{"formula": "rhombohedral InGa6N4As3", "sg": "R3m", "case": "biaxial ε_∥ = +0.5%, (0001) plane", "xc": "MACE-MPA-0 (machine-learned potential)", "average volume per atom [Å³/atom]": 17}